Simulation summary

We ran HSE06 on Pd4Ag4AlGa (Cmmm, No. 65) and found that its calculated electronic band gap is 0.00 eV.

We ran HSE06 on NaLiAu2Pb2Te4 (P2) and found that its calculated electronic band gap is 1.40 eV.

We ran PBEsol on SrRuFeB2 (I-4m2, No. 119) and found that its calculated electronic band gap is 0.00 eV.

When Ga4Al2P3As3 (P-4m2, No. 115) is calculated with PBEsol, the calculated electronic band gap is 1.12 eV.

We ran HSE06 on SiGe (Amm2, No. 38) and found that its calculated electronic band gap is 0.98 eV. When Si0.5Ge0.5 (alloy, amorphous) is measured, the optical gap is 1.45 eV (film, hydrogenated a-Si,Ge:H, about 50 at.% Ge, glow discharge, Tauc plot).

When beta-SeO2 ((001) biaxial strain, ε = -1.6%) is calculated with evGW@r2SCAN, the calculated electronic band gap is 6.40 eV.

When CaCl2 (R-3m, No. 166) is calculated with DD-RSH-CAM, the calculated electronic band gap is 9.04 eV. When CaCl2 (Pnnm) is measured, the band gap is 10.5 eV (single crystal, XPS and quantum yield).

We ran HSE06 on SnCo3Ge2 (P6/mmm) and found that its calculated electronic band gap is 0.00 eV.